First-principles data

Formula	Space group	System	Theory	Remark	Result
Pt8Ag	P-31m	(0001) surface, 13.6 Å film	r2SCAN+SOC	-	electron work function 5.7 eV
NiTe	R3m	-	PBEsol	-	DOS within ~0.4 eV of EF 0.542 states/eV per atom
SrCuO2	Cmmm	-	SevenNet-0 (machine-learned potential)	-	elastic stiffness coefficient c44 43.25 GPa; Poisson's ratio (Voigt–Reuss–Hill average) 0.273; aggregate compressional wave velocity VP 5.775 km/s; transverse acoustic velocity vT in polycrystalline form 3.229 km/s; elastic-constant Debye temperature TD 448.5 K
ScIn6GaN8	C2/m	neutral nitrogen vacancy (VN) (site 3 of 4), simulation box of 32 atoms	PBEsol	-	calculated energy separation between the highest filled and lowest empty states 0.000 eV
ZrCu7Al5	Cm	neutral Zr-on-Al antisite (next to 5 Al, 8 Cu and 1 Zr), 26-atom cell, from the pure elements	PBEsol	-	E_form 0.8 eV
Mn2FePtNi8	Cm	-	PBEsol	-	DOS within ~0.4 eV of EF 0.903 states/eV per atom; spin polarization P close to the Fermi level -4.96 %; max. atomic spin moment ms 3.227 Bohr magnetons
Cd7ZnTe8	P3m1	As substituting for Te (site 3 of 8), 1 in 24	r2SCAN+rVV10	doubtful	calculated largest gap near EF 0.979 eV
SrCa8Mg4	I4/mmm	-	PET-OMAD-S (machine-learned potential)	-	elastic stiffness coefficient c44 9.54 GPa; Poisson's ratio (Voigt–Reuss–Hill average) 0.266